Computed values

DFT (PBEsol) predicts that Si2CGe (I-42d) has a C44 of 122.7 GPa, a Hill-averaged Poisson ratio of 0.208, an empirically estimated Vickers hardness of 14.58 GPa, a longitudinal sound velocity vl (polycrystalline) of 8.149 km s⁻¹, an aggregate shear-wave velocity VS of 4.948 km s⁻¹ and an elastic-constant Debye temperature TD of 662.7 K. Stillinger-Weber (force field) predicts that ZnCd5S2Se4 (R3) has a C44 of 32.15 GPa, a maximum zone-centre vibrational frequency of the computational cell of 399.9 cm-1, a ΔH_mix relative to Cd3SSe2 (R3) and Zn3SSe2 (R3) of 5.055 meV atom⁻¹, a Hill-averaged Poisson ratio of 0.256, a longitudinal sound velocity vl (polycrystalline) of 4.381 km s⁻¹ and an aggregate shear-wave velocity VS of 2.509 km s⁻¹. PET-OMAD-S (machine-learned potential) predicts that Al2AsSb (R3m) has a C44 of 28.31 GPa. MACE-MPA-0+D3(BJ) (machine-learned potential) predicts that Y2Sc2InN5 (I4mm) has a C44 of 129.9 GPa. PET-MAD-S 1.6 (machine-learned potential) gives YTaGa6 (I4mm) (remark: doubtful: it relaxed to a cell whose proportions differ from the given one's by over 8%) a C44 of 58.20 GPa, a Hill-averaged Poisson ratio of 0.263, a longitudinal sound velocity vl (polycrystalline) of 4.373 km s⁻¹, an aggregate shear-wave velocity VS of 2.479 km s⁻¹ and an elastic-constant Debye temperature TD of 314.0 K. MACE-MPA-0 (machine-learned potential) gives In3Ga2P3As2 (R3m) a C44 of 24.59 GPa, a Hill-averaged Poisson ratio of 0.310 and an empirically estimated Vickers hardness of 4.267 GPa. rev-vdW-DF2 predicts that AsP3 (R-3m) (remark: doubtful: differences from other cells or methods may come from unequal k-meshes, smearings or other settings) has a C44 of 62.24 GPa. r2SCAN+rVV10 gives PtOS (P3m1) a C44 of 38.02 GPa. PET-MAD-S 1.6 (machine-learned potential) predicts that Hf5C2N3 (R-3m) has a C44 of 179.4 GPa. PET-OMat-S (machine-learned potential) gives MgCd2PAs (P3m1) a C44 of 17.85 GPa. PET-MAD-S 1.6 (machine-learned potential) gives GaAlNP (P3m1) a C44 of 52.70 GPa, a Hill-averaged Poisson ratio of 0.271, an empirically estimated Vickers hardness of 8.953 GPa, a longitudinal sound velocity vl (polycrystalline) of 7.048 km s⁻¹, an aggregate shear-wave velocity VS of 3.949 km s⁻¹ and an elastic-constant Debye temperature TD of 525.2 K. SevenNet-0 (machine-learned potential) predicts that Li5Al4 (P-3m1) has a C44 of 14.42 GPa, a Hill-averaged Poisson ratio of 0.318, a longitudinal sound velocity vl (polycrystalline) of 6.066 km s⁻¹, an aggregate shear-wave velocity VS of 3.133 km s⁻¹ and an elastic-constant Debye temperature TD of 413.6 K. rVV10 predicts that CdPSe3 (R-3) has a C44 of 9.59 GPa and a Hill-averaged Poisson ratio of 0.282. SevenNet-0 (machine-learned potential) gives Ga6BiPO14 (R3m) a C44 of 41.63 GPa, a maximum zone-centre vibrational frequency of the computational cell of 1012 cm-1, a Hill-averaged Poisson ratio of 0.339, a longitudinal sound velocity vl (polycrystalline) of 5.500 km s⁻¹, an aggregate shear-wave velocity VS of 2.714 km s⁻¹ and an elastic-constant Debye temperature TD of 395.1 K. PET-OMat-S (machine-learned potential) predicts that AuCuSn2 (P-3m1) has a C44 of 32.04 GPa. PET-OMat-S (machine-learned potential) predicts that PdNiAl3 (P3m1) has a C44 of 72.90 GPa.